Formula	Symmetry	Case	Functional	Adsorption energy of atomic hydrogen on a surface anion [eV]
M'-YTaO4	P2/c, #13	(010) surface	r²SCAN	1.57
Ca2CrO4	Pbca, #61	(001) surface, on: anion	r²SCAN+U	-1.05